Formula & Space group & Case & Functional & Formation energy [eV] & observed \\
\hline
Ti3GaC2 MAX phase & - & neutral missing Ga atom, Ga-rich conditions & r²SCAN & 2.70 & - \\
Pd2In & Pnma, no. 62 & neutral missing Pd atom, 4c site (0.16, 0.25, 0.57), under Pd-rich conditions & r²SCAN & 1.01 & - \\
Ti6GaC4 & Cmcm, no. 63 & neutral missing C atom, 8f (0, 0.36, 0.04), under carbon-rich growth conditions & r²SCAN & 1.96 & - \\
ZrIn3 & I4/mmm & neutral Zr vacancy, Zr-rich & r²SCAN & 1.40 & - \\
C22H24N4NiO8 & P-1 & neutral C vacancy, site 2i at 0.24 0.18 0.36, C-rich & r²SCAN+rVV10 & 0.86 & - \\
Li2FeF5 & C2/c, no. 15 & neutral missing F atom, 8f (0.08, 0.32, 0.45), under fluorine-rich growth conditions & r²SCAN+U & 3.83 & - \\
C12A7 electride (C12A7:e-) & - & neutral missing Ca atom, Ca-rich conditions & r²SCAN & 1.71 & - \\
Dy2CuB8O16 & P21/c, no. 14 & neutral missing B atom, in the boron-rich limit, 4e position at fractional coordinates 0.13, 0.69, 0.12 & r²SCAN & 9.35 & - \\
Sc4Rh7Ge6 & Im-3m, no. 229 & neutral missing Rh atom, 12d site (0.25, 0, 0.5), Rh-rich conditions & r²SCAN & 2.20 & - \\
normal spinel Mg2SnO4 & Fd-3m & neutral O vacancy, O-rich & r²SCAN & 3.98 & - \\
monoclinic GaAlO3 & - & neutral missing Ga atom, Ga-rich conditions & r²SCAN & 9.68 & - \\
CoPt2S4 & Imma, no. 74 & neutral missing Pt atom, in the platinum-rich limit, 4e position at fractional coordinates 0, 0.25, 0.63 & r²SCAN & 0.61 & - \\
stannite Cu2ZnSiTe4 & I-42m, no. 121 & neutral missing Cu atom, Cu-rich conditions & r²SCAN+rVV10 & 0.03 & - \\
Ca3Fe2O7 & Cmc21, no. 36 & neutral missing Ca atom, 8b position, fractional coordinates (0.19, 0.24, 0.06), calcium-rich conditions & r²SCAN+U & 8.36 & - \\
Ba2BiInSe5 & Cmc21, no. 36 & neutral missing Se atom, Wyckoff position 4a at (0, 0.5, 0.91), Se-rich limit & r²SCAN+rVV10 & 2.32 & - \\
niobium trisulphide-HP & - & neutral missing Nb atom, in the niobium-rich limit, 2e position at fractional coordinates 0.34, 0.25, 0.04 & r²SCAN+rVV10 & 4.87 & - \\
TiAl3-type HfGa3 & - & neutral missing Hf atom, Hf-rich conditions & r²SCAN & 2.31 & - \\
In6MoO12 & R-3, no. 148 & neutral missing In atom, In-rich conditions & r²SCAN & 7.36 & - \\
SrCa6Ir & C2/c, no. 15 & neutral missing Ir atom, Ir-rich conditions & r²SCAN & 1.40 & - \\
TiO(SO4) & C2/c & neutral Ti vacancy, site 4e at 0 0.09 0.25, Ti-rich & r²SCAN & 12.03 & - \\
Sr2Si5N8 & Pmn21, no. 31 & neutral missing N atom, 4b position, fractional coordinates (0.25, 0.09, 0.7), nitrogen-rich conditions & r²SCAN & 4.65 & - \\
titanium (Ti) & P6/mmm, no. 191 & neutral monovacancy, Wyckoff position 2d (1/3, 2/3, 0.5), Ti-rich conditions & r²SCAN & 1.88 & Ti (P63/mmc): vacancy formation energy = 1.27 eV \\
wurtzite-stannite Cu2HgGeS4 & Pmn21 & neutral Hg vacancy, Hg-rich & r²SCAN & 0.70 & - \\
ordered Cd0.25Zn0.75Se & P-4m2, no. 115 & neutral missing Se atom, 2g site at (0, 0.5, 0.14), under Se-rich conditions & r²SCAN+rVV10 & 2.93 & - \\